DFT results

- RbSeO2F [No. 40]: DFT (r2SCAN) ρ 3.51 g/cm^3, E_compound − E_competing phases 6 meV/atom, cohesive energy per atom 3.62 eV per atom
- SrGe2S2 [No. 164]: DFT (r2SCAN) ρ 3.70 g/cm^3, E_compound − E_competing phases 67 meV/atom, D(E_F) 0.03 per eV per atom